First-principles data

(110)-oriented MnPd4 surface in I4/m, 8.6 Å thick layer by N12 (remark: not the ground state) -> density of states N(E) averaged over approximately EF ± 0.2 eV 1.310 states/eV per atom, degree of spin polarisation around EF 15.16 %, maximum atom-resolved spin moment 3.888 μB
RuRh2Pt in I4/mmm by BEEF-vdW -> density of states N(E) averaged over approximately EF ± 0.4 eV 1.319 states/eV per atom
SbSeCl in P6_3mc by LDA (VWN) -> calculated Eg 0.9 eV
ThNiSi in I41md, (110) surface, 4.3 Å film by DFT-LDA (remark: doubtful: it includes the strain energy of another functional's geometry) -> surface energy σ 1.7 J m-2
ZrPdNiSn in F-43m, Ta on the Zr site, 1 out of 8 by HSE12s -> density of states N(E) averaged over approximately EF ± 0.4 eV 0.300 states/eV per atom
InGaTe3 in P2_1/c by HSE06 hybrid DFT -> calculated Eg 1.4 eV
LaMnIn5 in P4/mmm, Hg on the In site (12-fold site), 1 out of 20 by DFT (PBEsol) -> ΔE_sub 0.0 eV
Si4GeSn3 in Pmm2, neutral Si vacancy (site 3 of 3), 32-atom cell by optB88-vdW -> density of states N(E) averaged over approximately EF ± 0.4 eV 0.261 states/eV per atom